{"compound": "CaZn5", "space_group": "P6/mmm", "method": "GGA-PBEsol", "remark": "not checked against measurements", "EPC constant λ": 0.420, "λtr along the a axis": 0.422, "c-axis transport electron–phonon coupling constant": 0.370, "Allen-Dynes logarithmic average phonon frequency [meV]": 12.7}
{"compound": "star-C4 adsorbed on Si-terminated MnP-type RhSi(011) (axes b < a < c)", "system": "star-C4: three bare carbon atoms around a fourth", "method": "rev-vdW-DF2", "adsorbate net charge from Bader charge analysis [e]": -2.02, "work function change upon adsorption at one adsorbate per 1.58 nm² [eV]": 0.09, "highest harmonic vibrational frequency of the adsorbate [cm⁻¹]": 1263}
{"compound": "4H-silicon carbide", "system": "Si_C–H_i center, 4H polytype, charge +1, Cs symmetry, local vibrational mode: the 2nd highest of 3", "method": "RPBE at r²SCAN's lattice", "harmonic vibrational wavenumber [cm⁻¹]": 1089}
{"compound": "a-In–Ga–Zn–O with cation ratio In:Ga:Zn = 3:2:1", "system": "O atom (of those within 4 Å) whose 1s level changes most at an O vacancy (charge +2)", "method": "r²SCAN ΔSCF", "remark": "not checked against measurements; a learned potential made the glass; some sites include a lasting rearrangement of the glass", "intersite spread in the chemical shift of the O 1s photoelectron binding energy (1σ, 8 sites) [eV]": 0.51}
{"compound": "RuSi", "space_group": "Pm-3m", "system": "interstitial B, most stable site, B next to 2 Si and 4 Ru, B taken from B2H6 with release of H2", "method": "PBEsol on rescaled r²SCAN geometries", "remark": "not checked against measurements", "solution energy E_sol excluding zero-point energy [eV]": 2.74, "heat of solution with the ZPE correction calculated in r2SCAN [eV]": 2.45}
{"compound": "glassy Ga2O3", "system": "Ga atom (with a share of the trapped electrons; neighbours O at 1.89, 1.91 and 1.93 Å; nearest metal Ga at 2.37 Å; 3.17 Å from the defect) at interstitial H (charge -1; as a hydroxyl; nearest metals Ga at 2.4 Å, Ga at 2.7 Å, Ga at 2.8 Å, Ga at 2.9 Å and Ga at 3.1 Å)", "method": "r²SCAN", "remark": "a learned potential made the glass; metals trap two of the electrons, and in HSE06 such forms are almost never as stable as charge +1", "excess s-electron population in the atomic sphere over that of the same atom in the absence of the defect": 0.15}
{"compound": "AlSb", "space_group": "F-43m", "system": "Cl on Sb's site", "method": "DD-RSH-CAM", "most positive thermodynamically stable charge state [e]": 2}
{"compound": "isolated Na⁰–Y⁰ atom pair", "system": "lowest electronic state found", "method": "scalar-relativistic r²SCAN", "E(next) − E(lowest) for the electron configurations found at R = 2 Å [eV]": 0.58, "E(next) − E(lowest) for the electron configurations found at R = 2.2 Å [eV]": 0.52, "E(next) − E(lowest) for the electron configurations found at R = 2.4 Å [eV]": 0.39, "E(next) − E(lowest) for the electron configurations found at R = 2.6 Å [eV]": 0.23, "E(next) − E(lowest) for the electron configurations found at R = 2.8 Å [eV]": 0.08, "E(next) − E(lowest) for the electron configurations found at R = 3 Å [eV]": 0.07}
{"compound": "bilayer of GaSe-type In2SSe (Se-In-In-S from the bottom) on InSe sliding from AbbA BccB to AbbA CaaC stacking", "system": "sites lettered from the bottom, anions in capitals, strained to a common lattice", "method": "r²SCAN+rVV10", "remark": "not checked against measurements", "interlayer binding energy (in AbbA CaaC stacking) [meV/Å²]": 14.84, "sliding barrier (out of AbbA CaaC stacking) [meV per unit cell]": 17.79, "sliding barrier per area (out of AbbA CaaC stacking) [meV/Å²]": 1.306, "sliding barrier (out of AbbA BccB stacking) [meV per unit cell]": 17.53, "peak interlayer shear stress (out of AbbA CaaC stacking) [MPa]": 287}
{"compound": "gaseous Mo(C4H6)(CO)2⁻", "system": "doublet, anion of: (butadiene)dicarbonylmolybdenum", "method": "ωB97X-D3(BJ)", "zero-point vibrational energy (ZPVE) [eV]": 2.784}
{"compound": "clean C54-TiSi2(001)", "system": "C atom (bonded to H and 2 O, and to Si of the surface) of intact adsorbed HCOOH, coverage 0.64 per nm²", "method": "r²SCAN+rVV10", "remark": "the thin slab distorts; the surface is metastable, as it has a lower form", "internuclear distance of the carbon-hydrogen bond [Å]": 1.09, "shortest C–O bond [Å]": 1.41, "largest bonded C–O distance [Å]": 1.47, "length of the C-Si bond to the substrate [Å]": 1.96, "vertical position with respect to the top non-H surface atom prior to adsorption [Å]": 1.7}
{"compound": "TiO2 (anatase, 16 f.u.) with 2 of the Ti sites occupied by Y and 1 of the O sites vacant", "system": "lowest arrangement found, stress-free, space group P1", "method": "HSE06 on r²SCAN+rVV10 geometries", "remark": "not checked against measurements; the anatase cell is probably only metastable", "calculated VBM–CBM gap [eV]": 3.79}
{"compound": "perovskite-phase SrTiO3", "system": "(001) film at +3% biaxial strain, space group Ima2, pseudocubic axes a ≤ b", "method": "GGA-PBEsol", "remark": "not checked against measurements", "lattice parameter a [Å]": 4.010, "b lattice parameter [Å]": 4.010, "c [Å]": 3.805, "formula-unit volume [Å³]": 61.18, "average cation–anion–cation bond angle between linked octahedra [degrees]": 166.4}
{"compound": "Hf2InPd2", "space_group": "P4/mbm", "system": "r2SCAN structure", "method": "HSE06 + Boltzmann transport with a constant relaxation time", "remark": "the same calculation in r2SCAN missed its lab check on Hall coefficients for a constant mean free path; so anisotropic that a polycrystal's value can lie far from the mean", "295 K ordinary Hall coeff. (low field, B along a, − for electrons, + for holes) [×10⁻¹⁰ m³/C]": 2.13, "low-field ordinary Hall coefficient RH at 295 K for B ∥ c [×10⁻¹⁰ m³/C]": 9.75, "ordinary RH at 295 K (low-field limit, directional average, negative if electron-like) [×10⁻¹⁰ m³/C]": 4.67}
{"compound": "diamond (carbon)", "system": "N_i, charge +1, C2 but nearly C2v symmetry, local vibrational mode: the 2nd highest of 3, mostly of atoms other than the defect's N", "method": "r²SCAN", "harmonic vibrational wavenumber [cm⁻¹]": 1558, "harmonic vibrational frequency with carbon-13 substituted for carbon-12 at a neighbouring site 1.25 Å from the defect's nitrogen atom [cm⁻¹]": 1529}
{"compound": "BBB* on Ni/Si-terminated NiSi(111)", "method": "rev-vdW-DF2", "remark": "the surface itself rearranges", "minimum adsorbate–surface B–Si distance [Å]": 1.99, "minimum adsorbate–surface B–Ni distance [Å]": 2.00, "largest B-B bond length inside the adsorbate [Å]": 1.66}